{"formula": "Sr6Te3S2Se", "sg": "C2", "xc": "LDA", "remark": "doubtful: it includes the strain energy of another functional's geometry", "formation energy referenced to the C2/m phases of Sr6S5Se and Sr6Te5Se [meV/atom]": 36.30}
{"formula": "Sr6Te4SSe", "sg": "#12", "xc": "HSE12s", "remark": "doubtful: it includes the strain energy of another functional's geometry", "formation energy referenced to the C2/m phases of Sr6S5Se and Sr6Te5Se [meV/atom]": 24.68}